Simulation summary

gas-phase WF4Cl fragmenting into WF4 and atomic chlorine by B2GP-PLYP-D3(BJ)//ωB97X-D3(BJ) (remark: not checked against measurements) → BDE(0 K) 3.26 eV
H2O on Ru(10-11) by RPBE//rev-vdW-DF2 (remark: the same calculation in rev-vdW-DF2 missed its lab check on binding energies) → harmonic-oscillator adsorption free energy at 10 Pa, 200 °C 0.80 eV, harmonic-oscillator adsorption free energy at 10 Pa, 300 °C 1.01 eV, harmonic-oscillator adsorption free energy at 10 Pa, 400 °C 1.21 eV
[TeO2F3(OH)]²⁻(aq), octahedral, spin multiplicity 1 by ωB97M-V/SMD//B3LYP-D4 with no outer waters → ε_HOMO -10.196 eV, E_LUMO (possibly a diffuse state) 0.081 eV, continuum solvation energy -891.6 kJ/mol, molecular dipole moment referenced to the center of mass 3.40 D
bare α-Al2O3(0001), C atom (bonded to H and 2 C; one of 3 alike) of intact adsorbed pyridine, coverage 0.73 per nm² by PBEsol ΔSCF on r2SCAN+rVV10 geometries (remark: less sure, as electrons probably drifted into a level that the hole pulls down) → C 1s XPS binding energy referred to the vacuum level of the surface before adsorption and calibrated to a single measured peak 291.36 eV